DFT results

According to MACE-MPA-0 (machine-learned potential), CaCdO$_4$SnZn in Pm (remark: doubtful: the cell and its end members may not have kept one structure) has an energy of mixing from CaSnZn2O4 and CaSnCd2O4 in the Pmm2 structure of -32.58 meV/atom.